{"compound": "C18H15F3O2S2", "space_group": "P-1, No. 2", "method": "r2SCAN+rVV10", "formation enthalpy [eV per atom]": -0.28}
{"compound": "Gd5Ge3O", "space_group": "P6_3/mcm, No. 193", "method": "r2SCAN meta-GGA", "formation enthalpy [eV per atom]": -1.43}
{"compound": "Ca8Ag2Ga", "space_group": "C2/m, No. 12", "method": "r2SCAN meta-GGA", "formation enthalpy [eV per atom]": -0.20}
{"compound": "HfIrPdZn", "space_group": "F-43m, No. 216", "method": "r2SCAN meta-GGA", "formation enthalpy [eV per atom]": -0.74}
{"compound": "GaRuSbO6", "space_group": "P42nm", "method": "r2SCAN meta-GGA", "formation enthalpy [eV per atom]": -1.59}
{"compound": "Rb3Sc2ThTe6", "space_group": "C2/m, No. 12", "method": "r2SCAN+rVV10", "formation enthalpy [eV per atom]": -1.44}
{"compound": "Rb3PbSn2Cl9", "space_group": "P-3m1", "method": "r2SCAN+rVV10", "formation enthalpy [eV per atom]": -1.66}
{"compound": "La2ZrN2Se2", "space_group": "I4/mmm, No. 139", "method": "r2SCAN meta-GGA", "formation enthalpy [eV per atom]": -2.05}
{"compound": "K3Cu2MgF9", "space_group": "Pmmm, No. 47", "method": "r2SCAN+U", "formation enthalpy [eV per atom]": -2.78}
{"compound": "CrV2Te4", "space_group": "Cm, No. 8", "method": "r2SCAN meta-GGA", "formation enthalpy [eV per atom]": -0.56}
{"compound": "CrNi5Al6", "space_group": "Cmmm, No. 65", "method": "r2SCAN meta-GGA", "formation enthalpy [eV per atom]": -0.55}
{"compound": "Ti3WCo2", "space_group": "P4/mmm", "method": "r2SCAN meta-GGA", "formation enthalpy [eV per atom]": -0.23}
{"compound": "HfMoNi6", "space_group": "P-6m2, No. 187", "method": "r2SCAN meta-GGA", "formation enthalpy [eV per atom]": -0.24}
{"compound": "Rb5GaCl6", "space_group": "C2/m, No. 12", "method": "r2SCAN+rVV10", "formation enthalpy [eV per atom]": -2.01}
{"compound": "TiFe14Al", "space_group": "Cmmm, No. 65", "method": "r2SCAN meta-GGA", "formation enthalpy [eV per atom]": -0.08}
{"compound": "SrPd2SnSb", "space_group": "P4/nmm, No. 129", "method": "r2SCAN meta-GGA", "formation enthalpy [eV per atom]": -0.81}